Computed values

Li$_{2}$AgAlN$_{2}$ in Pmn2$_{1}$, neutral Al self-interstitial (Al$_{\mathrm{i}}$), 24-atom cell, chemical potentials of the pure elements; GGA-PBE; formation energy -0.07 eV
NbSb$_{2}$O$_{3}$ in P4/mmm; MACE-MPA-0 (machine-learned potential); volume per atom 15.3 Å³ per atom
HfTaNbC$_{3}$(010) surface in Imm2, 4.5 Å slab; r2SCAN+D3(BJ); E$_{surf}$ 2.23 J m⁻²
W$_{2}$Ni$_{3}$Si in P6$_{3}$/mmc, neutral vacancy on the W sublattice (VW), 36-site supercell; GGA-PBE; mean radial displacement of the defect's first coordination shell (positive outward) -0.012 Å; maximum displacement of a host atom from its unrelaxed position 0.041 Å
ordered Hf$_{0.75}$Ti$_{0.25}$O$_{2}$ in Fmm2, La incorporated on the Hf sublattice (LaHf) (8-fold site), substitution level 1/6; GGA-PBE (remark: doubtful); total spin magnetic moment of the cell 0.999 μ_B
Ca$_{2}$TiSnO$_{6}$ in P4/mmm; vdW-DF-C09; volume per atom 12.4 Å³ per atom
WMoSSe3 in P3m1, neutral S-on-Se antisite (site 3 of 3), 24-atom cell; rev-vdW-DF2; mean radial displacement of the defect's first coordination shell (positive outward) -0.024 Å; maximum displacement of a host atom from its unrelaxed position 0.024 Å
PtAl, (001) film, roughly 7 Å in thickness, outermost Al sites occupied by Ge; GGA-PBEsol; mean nearest-neighbour (NN) spacing 2.533 Å; geometric thickness (center to center of the outermost atoms) 5.901 Å; minimum distance d$_{min}$ from a substitution site to any atom in the rest of the slab 2.564 Å
fluorite-type cobalt disilicide in Fm-3m; GGA-PBE (remark: doubtful: it includes the strain energy of another functional's geometry); formation enthalpy -0.45 eV/atom; vs experiment: formation enthalpy -102.9 kJ/mol
fluorite-type strontium fluoride(111) surface, 6.8 Å slab; HSE06@PBE; theoretical direct band gap 8.319 eV
ZrTiSe3Te in Pm; optB86b-vdW (remark: doubtful: it includes the strain energy of another functional's geometry); formation enthalpy -1.12 eV/atom
MnPdGe, (10-10) film, roughly 10 Å in thickness, outermost Pd sites occupied by Pt; r²SCAN; net magnetic moment μ 1.28 μ_B/atom